Calculated properties

| Crystal | Space group | Functional | Result |
|---|---|---|---|
| MgAl₂SiP₄ | #82 | r2SCAN+rVV10 | volumetric mass density 2.32 g/cm³; decomposition energy (negative if stable) 37 meV per atom; cohesive energy Ec 4.12 eV atom⁻¹ |
| Sc₂HfO₅ | #12 | r2SCAN meta-GGA | V/N 13 A^3/atom |
| HgPt₂Se₂S₂ | #10 | r2SCAN+rVV10 | E_f -0.4 eV atom⁻¹ |
| Ba2Si3O6(TeO3)2 | P213 | r2SCAN meta-GGA | volumetric mass density 4.85 g/cm³; decomposition energy (negative if stable) 69 meV per atom; cohesive energy Ec 5.46 eV atom⁻¹ |